GGA-PBEsol gives rock-salt YbS (Fm-3m) a long-wavelength transverse optical (TO) phonon frequency of 241 cm⁻¹. In experiments on it, the zone-centre TO phonon is 203 cm⁻¹ (77 K, IR). PBE0 gives Ruddlesden-Popper Sr2TiO4 (I4/mmm) (remark: the highest polar mode's) a long-wavelength transverse optical (TO) phonon frequency of 545 cm⁻¹.